Calculated properties

According to optB86b-vdW, K2CdZrO4 in I-4 has a calculated minimum vertical band gap of 3.151 eV. At the rigid-ion Morse (force field) level, ramsdellite-type TiO$_{2}$ (at 10 GPa) (remark: without LO-TO splitting) shows a maximum zone-center phonon frequency (no LO-TO splitting) of 932 cm^-1. Experimentally, TiO2 (rutile, P42/mnm) at ambient pressure has a highest zone-centre phonon of 826 cm⁻¹ (B2g, highest Raman-active mode). At the rVV10 level, ordered Sn$_{0.25}$Ge$_{0.75}$Te in P3m1 shows an enthalpy of formation of -0.1 eV/atom. According to PET-OMat-S (machine-learned potential), Ag4 Nb1 Pt1 in F-43m (using the NbPtCu$_{4}$ cell parameters) (remark: without LO-TO splitting) has a maximum zone-center phonon frequency (no LO-TO splitting) of 531 cm^-1. According to evGW0@r2SCAN, Ca2Y4SO7 in R3m has a calculated minimum vertical band gap of 5.749 eV. At the LDA level, ordered CdS$_{0.25}$Se$_{0.25}$Te$_{0.5}$ in R3m shows a volume of 30 Å3/atom. According to PET-MAD-S 1.6 (machine-learned potential), Bi2 O6 Sr1 in P-31m has a lowest zone-center optical phonon frequency (negative if imaginary) of 87.58 cm^-1. At the EV93 level, Li2In2STe3 in C2 shows a CBM effective mass of 0.31 m_0.